{"compound": "gaseous ICl3⁻", "system": "doublet, anion of: iodine trichloride", "method": "ωB97X-D3(BJ)", "stockholder (Hirshfeld) charge on I [e]": 0.19, "minimum Hirshfeld charge on a single Cl atom [e]": -0.40, "max. Hirshfeld charge on one Cl atom [e]": -0.39, "Hirshfeld atomic spin population of iodine": 0.46, "minimum Hirshfeld spin population on any Cl atom": 0.02, "maximum Hirshfeld net spin (α − β) at any one chlorine centre": 0.49}
{"compound": "gaseous IF4⁺", "system": "singlet, cation of: iodine tetrafluoride", "method": "ωB97X-D3(BJ)", "stockholder (Hirshfeld) charge on I [e]": 1.27, "minimum Hirshfeld charge on a single F atom [e]": -0.11, "max. Hirshfeld charge on one F atom [e]": -0.03}